Computed values

formula	space group	case	measured	functional	remark	result
RbGeF2Cl	#11	-	-	DFT (r2SCAN)	-	cell parameter a 5.562 Å; b-axis lattice constant 6.137 Å; cell parameter along the c axis 7.355 Å
NbVO5	#5	neutral O vacancy (Vac_{O}) (site 1 of 6), 28 atoms per supercell, pure elements as reference	-	hybrid DFT (HSE06)	doubtful: it includes the strain energy of another functional's geometry	E_f 5.1 eV
Nb4Mo8IrRh3	Cm	-	-	DFT (r2SCAN)	-	volume 16 Å3/atom
VNb2TaC4	#166	-	-	hybrid DFT (HSE06)	-	mean density of states in a window of roughly ±0.4 eV centred on EF 0.326 states/eV per atom
Ba2NiSbO6	#139	Ba-site Rb (RbBa), substitution level 1/6	-	DFT (PBEsol)	doubtful: the average over energy may be far from the value at the Fermi level itself, and can even change the other way	mean density of states in a window of roughly ±0.4 eV centred on EF 0.663 states/eV per atom
Ce4B3C5	Pmm2	-	-	MS-B86bl	doubtful: it includes the strain energy of another functional's geometry	ΔHf -0.3 eV/atom
InGa2AlP3N	#8	-	-	DFT (r2SCAN)	-	ΔHf -0.4 eV/atom
La2Fe3	P-3m1	-	-	PET-OMat-S (machine-learned potential)	doubtful: it relaxed to a cell whose proportions differ from the given one's by over 8%	Hill-averaged shear modulus GH 25.36 GPa; Young's modulus E in the Hill approximation 61.22 GPa; elastic constant C11 86.19 GPa; elastic constant C12 28.14 GPa; elastic constant C13 13.67 GPa; elastic constant C33 48.02 GPa
Zr4SnPN2	#187	-	-	DFT (r2SCAN)	-	mean density of states in a window of roughly ±0.2 eV centred on EF 0.319 states/eV per atom
ordered Cu2ZnSi0.5Ge0.5S4	#5	-	-	DFT (PBEsol)	-	crystal density 4.303 g/cm³; average distance from each atom to its closest neighbor 2.231 Å; cell parameter a 7.421 Å; b-axis lattice constant 10.40 Å; cell parameter along the c axis 7.422 Å; cell angle beta (conventional cell) 90.01 °
Sc2S3	#70	Sc-site Mo (MoSc) (site 1 of 2), substitution level 1/16	-	DFT (PBEsol)	-	total magnetic moment per cell 3 Bohr magnetons; largest single-site spin moment (m_max) 1.710 Bohr magnetons
Fe4CoNi15	#123	-	-	DFT (PBEsol)	-	bulk modulus B0 225 GPa
TaMn2S6	#12	neutral Mn vacancy (VMn), 27 atoms per supercell	-	r2SCAN+rVV10	-	mean density of states in a window of roughly ±0.4 eV centred on EF 0.207 states/eV per atom; spin polarisation in the vicinity of the Fermi level 32.26 %; total magnetic moment per cell 13.89 Bohr magnetons; largest single-site spin moment (m_max) 3.053 Bohr magnetons
TaW4Mo	#11	neutral W vacancy (VW) (next to 3 Mo and 5 W), 24 atoms per supercell, pure elements as reference	-	hybrid DFT (HSE06)	doubtful: it includes the strain energy of another functional's geometry	E_f 5.4 eV
Ni7LiCu4	#25	-	-	DFT (r2SCAN)	-	mean density of states in a window of roughly ±0.4 eV centred on EF 0.834 states/eV per atom; spin polarisation in the vicinity of the Fermi level -58.15 %; largest single-site spin moment (m_max) 0.640 Bohr magnetons; enthalpy of mixing ΔH_mix from the Pmm2 end members Ni7Cu5 and Ni7Li5 -11.46 meV/atom
Mg2Pt (101)	#140	film thickness 18.9 Å	-	r2SCAN+SOC	-	work function φ 3.9 eV
C11b Cr2Al	I4/mmm	In substituting for Al, 1 in 9	-	DFT (PBEsol)	-	ΔE_sub 1.4 eV
GaAl2B2P4N	#44	-	-	DFT (r2SCAN)	-	theoretical energy gap 0.7 eV
Ca2Ag7Al3	#10	neutral antisite Ca on the Ag sublattice (CaAg) (site 2 of 5), 24 atoms per supercell, pure elements as reference	-	DFT (PBEsol)	-	E_f 0.5 eV
MgYIn	P31m	Al substituting for Mg, 1 in 9	-	SOGGA	doubtful: it includes the strain energy of another functional's geometry	ΔE_sub 0.2 eV
PtBi2	Pnnm	(100) surface, 11.2 Å film	bulk PtBi2 (phase not stated): band gap 0 eV (a metal, no gap)	hybrid DFT (HSE06)	-	theoretical energy gap 0.0 eV
Ta5W4Cu	P4/mmm	-	-	hybrid DFT (HSE06)	-	theoretical energy gap 0.0 eV
RbKPtTe2	#44	neutral Pt vacancy (VPt), 40 atoms per supercell	-	hybrid DFT (HSE06)	-	theoretical width of the largest electronic gap close to EF 0.893 eV; total magnetic moment per cell 2 Bohr magnetons; largest single-site spin moment (m_max) 0.270 Bohr magnetons
ordered In0.6Al0.4As0.2Sb0.8	#44	-	-	r2SCAN+D4	-	theoretical width of the largest electronic gap close to EF 0.545 eV; theoretical energy of the lowest unoccupied state relative to the highest occupied state 0.545 eV